MgAgCu₂ (I4̄m2) / DFT (LDA) / density of states within about 0.2 eV of the Fermi level 0.299 states/eV per atom / mean Fermi velocity 11.41 10⁵ m/s
Zr3Ti4NiSi8 (Pm) / DFT (LDA) (remark: doubtful: the average over energy may be far from the value at the Fermi level itself, and can even change the other way) / density of states within about 0.4 eV of the Fermi level 0.496 states/eV per atom
Zr2InAl (I4/mmm), (100) surface, 6.5 Å film / optB88-vdW / density of states within about 0.2 eV of the Fermi level 1.037 states/eV per atom
Mg₃Zr₄ (P6₃/m), Sn(Mg) defect, 1 in every 12 substituted / optB88-vdW / density of states within about 0.4 eV of the Fermi level 0.866 states/eV per atom